Computed values

one F atom replacing one O atom in a-InGaZnO4 at a reduced density of 5.53 g/cm³, charge -1, as a fluoride ion, with two electrons trapped near it, with F bonded to Ga at 1.96 Å, Zn at 1.98 Å by r²SCAN (remark: a learned potential made the glass; in a larger cell the conduction band may take its electrons; the ion has left its site, so it's more like an interstitial near a neutral vacancy) -> highest harmonic wavenumber of the defect's atoms, with the host held 420 cm-1, Bader charge of that F -0.80 e